Computed values

1. Ca2Y2Au3 (space group R-3m, no. 166), (10-11) surface, 8.5 Å film: PET-MAD-S 1.6 (machine-learned potential) surface energy 0.9 J/m²
2. YFe2BSi (space group I4mm, no. 107), (100) surface, 5.6 Å film: HSE06 hybrid DFT (remark: doubtful: it includes the strain energy of another functional's geometry) surface energy 1.9 J/m²
3. La3RhAl3Ge2 (space group P-62m, no. 189), (10-10) surface, 12.5 Å film: DFT (PBEsol) surface energy 1.1 J/m²
4. LiMgH3 (space group R-3), (11-20) surface, 9.9 Å film: LAK (remark: doubtful: it includes the strain energy of another functional's geometry) surface energy 0.6 J/m²
5. CsNaZnS2 (space group C2/c, no. 15), (100) surface, 10.0 Å film: DFT (PBEsol) surface energy 0.5 J/m²
6. TaNb2O6 (space group P4_2/mnm, no. 136), (101) surface, 8.6 Å film: DFT (PBEsol) surface energy 1.5 J/m²
7. Cs2PdAuO4 (space group Amm2, no. 38), (010) surface, 7.8 Å film: r2SCAN meta-GGA surface energy 0.2 J/m²
8. Ti2Co2Cu (space group P4/mbm, no. 127), (101) surface, 10.5 Å film: r2SCAN meta-GGA surface energy 2.2 J/m²
9. AgCu2 (space group P-3m1, no. 164), (11-20) surface, 5.4 Å film: HSE06 hybrid DFT (remark: doubtful: it includes the strain energy of another functional's geometry) surface energy 1.1 J/m²
10. CoSn (space group P6_3/mmc, no. 194), (10-10) surface, 10.0 Å film: DFT (PBEsol) surface energy 1.4 J/m²
11. Hg2Zn2S3Se (space group Cm), (010) surface, 10.0 Å film: Stillinger-Weber (force field) surface energy 0.8 J/m²
12. Pt2Sn (space group I4/mmm, no. 139), (100) surface, 7.8 Å film: HSE06 hybrid DFT (remark: doubtful: it includes the strain energy of another functional's geometry) surface energy 1.4 J/m²
13. Y5CuIn4 (space group P4/mmm, no. 123), (110) surface, 4.9 Å film: DFT (PBEsol) surface energy 1.0 J/m²
14. TiVMoPt (space group F-43m), (110) surface, 8.7 Å film: PET-MAD-S 1.6 (machine-learned potential) surface energy 2.5 J/m²
15. CaZnP (space group C2/m, no. 12), (110) surface, 11.2 Å film: PET-OMAD-S (machine-learned potential) surface energy 1.0 J/m²
16. LaBi3 (space group I4/mmm, no. 139), (100) surface, 9.4 Å film: HSE06 hybrid DFT (remark: doubtful: it includes the strain energy of another functional's geometry) surface energy 0.6 J/m²
17. RbTlAu2I4 (space group I222, no. 23), (010) surface, 8.5 Å film: SCAN+rVV10 (remark: doubtful: it includes the strain energy of another functional's geometry) surface energy 0.2 J/m²
18. NbW2 (space group Cmmm, no. 65), (100) surface, 4.8 Å film: r2SCAN meta-GGA surface energy 3.8 J/m²
19. Mg5Zn (space group P4/mmm, no. 123), (110) surface, 6.7 Å film: HSE06 hybrid DFT (remark: doubtful: it includes the strain energy of another functional's geometry) surface energy 0.7 J/m²
20. PtAu3 (space group Pmmm, no. 47), (110) surface, 11.6 Å film: PET-OMat-S (machine-learned potential) surface energy 0.9 J/m²
21. ScAgSe2 (space group P212121), (001) surface, 13.1 Å film: DFT (PBEsol) surface energy 0.5 J/m²
22. Pt2Ni (space group I4/mmm, no. 139), (001) surface, 11.0 Å film: MEAM (force field) surface energy 2.0 J/m²
23. Sc5Ir4Ga (space group P4/mmm, no. 123), (110) surface, 6.8 Å film: DFT (PBEsol) surface energy 1.8 J/m²
24. PdAuSn (space group I4mm, no. 107), (110) surface, 7.5 Å film: r2SCAN+SOC (remark: doubtful: it includes the strain energy of another functional's geometry) surface energy 0.6 J/m²